Simulation summary

[r²SCAN+rVV10] α-cristobalite SiO₂(101) with a single-silanol density of 4.9 nm⁻², reaction Zr-O-H* + TiCl4 → Zr-O-TiCl3* + HCl (next cycle's ligand exchange; following O-H* + ZrCl4 → O-ZrCl3* + HCl and then O-ZrCl3* + H2O → O-ZrCl2(OH)* + HCl and then O-ZrCl2(OH)* + H2O → O-ZrCl(OH)2* + HCl and then O-ZrCl(OH)2* + H2O → O-Zr(OH)3* + HCl; the grafted Zr is bonded to one O and one OH of the surface), in-plane supercell area of 1.63 nm² (remark: other bonds change too; charges from the smooth valence density): Bader partial charge q of the O reaction center in the transition state = -1.20 e, Bader partial charge q of the H reaction center in the transition state = 0.45 e, Bader partial charge q of the Ti reaction center in the transition state = 2.14 e, Bader partial charge q of the Cl reaction center in the transition state = -0.45 e
[HSE06] V_As near the Al₂O₃/InAs(001) interface (In-terminated InAs), interface 1, upper (001) surface of InAs, cation-terminated, adjoining Al₂O₃: site 5.1 Å within InAs, bonded to 4 In (remark: one site in one model): net spin polarization N↑ − N↓ in charge state 0 = 1 μ_B, shortest In-In distance across the vacancy in charge state 0 = 3.16 Å, Hirshfeld spin population of the most spin-polarized atom, In, charge state 0 = 0.34 μ_B